1. amorphous InGaZnO4 with 6.9 OH per nm², band of the Al-C stretch of CH3 bonded to Al (mixed with the skeletal bend at Al bonded to C and three O; rock of CH3 bonded to Al; one mode per cell) at the reacting site before the step O-AlMe(OiPr)* + H2O → O-Al(OH)(OiPr)* + CH4 (earlier: AlMe2(OiPr) monomer binds at O-H and loses Me as CH4), 1.2 nm² cell: GGA-PBEsol (remark: not checked against measurements; one small patch, and a learned potential made the glass) per-cell infrared absorption intensity for light polarized normal to the surface 19 km/mol
2. α-cristobalite SiO2(101) surface with 4.9 single silanol groups per nm², band of the antisymmetric N-C stretch of CH3 bonded to N (3 modes per cell) at the reacting site after the step B-O-H* + Hf(NMe2)4 → B-O-Hf(NMe2)3* + HNMe2 (earlier: BCl3 binds at O-H and loses Cl as HCl, then H2O replaces the grafted group's Cl with OH, releasing HCl (twice)), 1.6 nm² cell: r²SCAN+rVV10 (remark: not checked against measurements; the product may have lower forms) per-cell infrared absorption intensity for light polarized normal to the surface 23 km/mol
3. aminated monoclinic HfO2(001) with 3.8 bridging NH2 and 3.8 bridging OH per nm², band of the N-H stretch of NH bonded to two Hf and Mo (one mode per cell) at the reacting site after the step N-H* + MoO2Cl2 → N-MoO2Cl* + HCl, 1.1 nm² cell: r²SCAN+rVV10 (remark: not checked against measurements; the product may have lower forms) per-cell infrared absorption intensity for light polarized normal to the surface 0.9 km/mol
4. bare Mo(110), band of the torsion of CH3 bonded to three Mo (mixed with the rock of CH3 bonded to three Mo; one mode per cell) at the reacting site before the step Me* + H* → CH4 (earlier: CH4 dissociates at a bond to H), 1.1 nm² cell: r²SCAN+rVV10 (remark: not checked against measurements) per-cell infrared absorption intensity for light polarized normal to the surface 0.0 km/mol
5. β-Si3N4(0001) with 6.0 NH2/nm² and 6.0 NH/nm², band of the Si-N stretch of NH2 bonded to Si (3 modes per cell) at the reacting site before the step N-H* + Si(nPr)(OMe)3 → N-Si(nPr)(OMe)2* + MeOH, 1.5 nm² cell: rev-vdW-DF2 (remark: not checked against measurements) per-cell infrared absorption intensity for light polarized normal to the surface 62 km/mol
6. otherwise H-terminated Si(110), band of the Si-H stretch of SiH bonded to Ge and two Si (one mode per cell) at the reacting site after the step SiHCl3(g) → SiHCl2* + Cl* (at two bonded surface atoms (bare Ge and bare Ge)), 1.3 nm² cell: GGA-PBEsol (remark: not checked against measurements; the product may have lower forms) per-cell infrared absorption intensity for light polarized normal to the surface 2.4 km/mol
7. bare Ru(0001), band of the antisymmetric C-H stretch of CH3 bonded to C (2 modes per cell) at the reacting site before the step Et* → CH2=CH2* + H* (earlier: Et is adsorbed alone), 1.0 nm² cell: GGA-PBEsol (remark: not checked against measurements) per-cell infrared absorption intensity for light polarized normal to the surface 3.3 km/mol
8. clean Ge(001)-2×1, band of the rock of AsH2 bonded to Ge (one mode per cell) at the reacting site after the step AsH3(g) → AsH2* + H* (at the two atoms of one dimer (bare Ge and bare Ge)), 2.6 nm² cell: rev-vdW-DF2 (remark: not checked against measurements; the product may have lower forms) per-cell infrared absorption intensity for light polarized normal to the surface 1.4 km/mol